InGa2AlP4 (P3m1) by HISS → calculated energy gap 2.21 eV
Be3HgSe4 (P-43m, #215) by HSE06 → calculated energy gap 2.67 eV
ordered Zr0.5Ti0.5SnTe4 (C2/m, #12) by r2SCAN+D3(BJ) → calculated energy gap 0.00 eV
Sc6ZnTe2 (P-62m, #189) by r2SCAN → calculated energy gap 0.00 eV